[optB86b-vdW] delta′-LiAl3 in #221: elastic constant C33 = 134 GPa, elastic constant C44 = 38.5 GPa, elastic constant C66 = 38.5 GPa
[LDA] TiBr2 in P-3m1: Ti spin moment = 0.05 μB